According to r2SCAN meta-GGA, TeSeO4 (space group Cc) has an effective hole mass m_h along the reciprocal axis a* of 1.2 m_0, a hole effective mass along [001] of 1.9 m_0 and a hole effective mass along [010] of 10 m_0. According to r2SCAN meta-GGA, NaAgCuF6 (space group P42nm) has a hole effective mass in the ab plane of 4.7 m_0 and a hole effective mass along [001] of 17 m_0. At the r2SCAN meta-GGA level, Cs2IrAgH6 (space group P-3m1) shows a hole effective mass along [001] of 3.5 m_0. According to r2SCAN meta-GGA, K2Cr2US6 (space group C2/m) has a hole effective mass along a of 2.0 m_0 and a hole effective mass along [010] of 31 m_0.